DFT results

Within RPBE, interstitial Ar in CoSi2 (Fm-3m) (remark: not checked against measurements; a host atom left its site as it relaxed; may depend on the cell's size) is found to have a formation energy relative to the most stable Ar site in the extreme Co-rich limit, where a native defect has zero formation energy of 2.91 eV, a formation energy relative to the most stable Ar site in the extreme Si-rich limit, where a native defect has zero formation energy of 3.79 eV and a defect formation energy relative to the lowest-energy Ar site, with chemical potentials halfway between their extremes of 3.34 eV.

An Ar-for-Si substitution (ArSi) in TiSi2 (Fddd, #70) (axes labelled so that c > b > a) was studied in GGA-PBEsol (remark: not checked against measurements), where its formation energy relative to the most stable Ar site in the extreme Ti-rich limit, where a native defect has zero formation energy equals 0.00 eV, its formation energy relative to the most stable Ar site in the extreme Si-rich limit, where a native defect has zero formation energy equals 1.06 eV and its defect formation energy relative to the lowest-energy Ar site, with chemical potentials halfway between their extremes equals 0.00 eV.

An Ar-for-Ni substitution (ArNi) in NiAl (Pm-3m, #221) was studied in GGA-PBEsol (remark: not checked against measurements), where its formation energy relative to the most stable Ar site in the extreme Ni-rich limit, where a native defect has zero formation energy equals 1.05 eV, its formation energy relative to the most stable Ar site in the extreme Al-rich limit, where a native defect has zero formation energy equals 0.00 eV and its defect formation energy relative to the lowest-energy Ar site, with chemical potentials halfway between their extremes equals 0.05 eV.